According to TASK, LuNbCo₄ (space group #216) (remark: doubtful: the cells may be in different spin or electronic states, so their differences needn't come from the stated change) has a DOS near EF (about ±0.4 eV) of 1.111 states/eV per atom.